Calculated properties

GGA-PBEsol run on NaCl-type NaBr finished: lattice parameter a = 5.916 Å, density = 3.301 g cm⁻³, average nearest-neighbor distance = 2.958 Å, shortest Na–neighbor distance in the first coordination shell = 2.958 Å, maximum first-shell bond length around sodium = 2.958 Å [experiment: a = 5.97 Å, density 3.203 g/cm³ (cubic, 298 K)]
GGA-PBEsol run on fluorite-type CoSi2 (space group Fm-3m, No. 225), under 4 GPa pressure finished: lattice parameter a = 5.278 Å, density = 5.201 g cm⁻³, average nearest-neighbor distance = 2.285 Å, shortest Si–neighbor distance in the first coordination shell = 2.285 Å, maximum first-shell bond length around silicon = 2.285 Å, volume change = -1.951 % [experiment: CoSi2 (CaF2 structure, Fm-3m) at ambient pressure: a = 5.356 Å (298 K); CoSi2 (Fm-3m) at ambient pressure: density 4.9 g/cm³ (300 K)]